Simulation summary

Crystal & System & Theory & Remark & QCC C_Q for Zn-67 [MHz] & Asymmetry parameter of the nuclear quadrupole interaction \\
\hline
amorphous InGaZnO4 of low density (5.53 g/cm³) & Zn atom (bonded to 4 O at 1.91 to 2.05 Å), defect-free, quenched sample 1 & r2SCAN meta-GGA & such values missed their lab check; a learned potential made the glass & 17.2 & 0.39 \\